Computed values

Crystal	Symmetry	Case	Functional	Remark	Surface formation energy [J/m²]
SrCeN2	R-3m	(11-20) surface, 10.8 Å film	r2SCAN	-	1.29
LaAgPb	P63mc	(11-20) surface, 7.3 Å film	HISS+SOC	doubtful: it includes the strain energy of another functional's geometry	1.04
NiAg2Cu4	R3m	(11-20) surface, 4.0 Å film	r²SCAN+rVV10	doubtful: it includes the strain energy of another functional's geometry	1.69
NiCo2Rh	P3m1	(11-20) surface, thickness t = 3.8 Å	PBEsol	-	2.74
AlIr3V2	P4/mmm	(110) surface, thickness t = 5.9 Å	SevenNet-0 (machine-learned potential)	-	1.70
Sn2Pb3Se2Te3	C2/m	(100) surface, thickness t = 19.1 Å	r2SCAN	-	0.36
VNbO5	P4/nmm	(100) surface, thickness t = 6.8 Å	PBEsol	-	0.57
AlPt2Y	R-3m	(11-20) surface, thickness t = 6.5 Å	optB88-vdW	doubtful: it includes the strain energy of another functional's geometry	1.59
high-pressure UO3	-	(100) surface, thickness t = 5.2 Å	r2SCAN	-	0.52
Al4Rh3	R-3m	(0001) surface, thickness t = 13.4 Å	vdW-DF3-opt1	doubtful: it includes the strain energy of another functional's geometry	1.68
InPt2Y	P21/m	(010) surface, thickness t = 4.4 Å	r²SCAN+SOC	doubtful: it includes the strain energy of another functional's geometry	1.16
RuRe3	Imm2	(100) surface, thickness t = 4.1 Å	SevenNet-0 (machine-learned potential)	-	2.95
InCuS2	Pnma	(110) surface, thickness t = 9.2 Å	BLYP	doubtful: it includes the strain energy of another functional's geometry	0.03
MgBiS2Br	C2/m	(100) surface, 18.9 Å film	HISS	doubtful: it includes the strain energy of another functional's geometry	0.35
In2AuPd8	Immm	(001) surface, thickness t = 12.0 Å	HISS	doubtful: it includes the strain energy of another functional's geometry	1.48
PbCaBa	P4/nmm	(101) surface, thickness t = 17.8 Å	PBEsol	-	0.80
NiPt2Co	I4/mmm	(100) surface, thickness t = 3.8 Å	HSE06	doubtful: it includes the strain energy of another functional's geometry	2.02
Mg4Pt2GaSi	P-6m2	(11-20) surface, 4.3 Å film	HSE06	doubtful: it includes the strain energy of another functional's geometry	1.18
MoW	Amm2	(010) surface, thickness t = 6.7 Å	PBEsol	-	3.45
Cu5Ta	P4/mmm	(101) surface, thickness t = 10.5 Å	r2SCAN	-	2.04
Sn2Pd4Ca3	C2/m	(010) surface, thickness t = 9.0 Å	r²SCAN+SOC	doubtful: it includes the strain energy of another functional's geometry	1.05
ZnHgSe2	I-42d	(110) surface, thickness t = 6.3 Å	r²SCAN+SOC	doubtful: it includes the strain energy of another functional's geometry	0.32
RbMgIrCl6	P312	(11-20) surface, 9.4 Å film	r2SCAN	-	0.42
BiBaLi	P63/mmc	(11-20) surface, thickness t = 7.5 Å	PBEsol	-	0.70